Simulation summary

tetragonal La4In2O [I4/mmm, #139]
functional: r²SCAN
bandwidth of hyperbolic dispersion: 0.00 eV
metric chroma (C*): 3
lightness index L*: 75
CIELAB red–green component: 3
b*: 2
lowest of the three principal plasma energies: 1.50 eV

tetragonal ordered ZnSe0.2S0.8 [I-4, #82], temperature: 900, bands: hse06, carriers: electrons, doping: 19
functional: AMSET without the carriers' screening of phonons (r2SCAN's bands fitted to HSE06's, with spin-orbit coupling)
AMSET-calculated electron mobility μe at 900 K: 53 cm²/(V s)
electron mobility μe at 900 K along the second-highest-mobility axis (AMSET): 53 cm²/(V s)
Fröhlich scattering fraction for electrons in the impurity-free crystal at 900 K: 95 %
1/τ_POP (electrons, pure crystal, 900 K): 150.5 per ps
AMSET-calculated mobility at 900 K for an electron concentration of 10¹⁹ cm⁻³: 45 cm²/(V s)
σ (AMSET, ne = 10¹⁹ cm⁻³, T = 900 K): 72 S/cm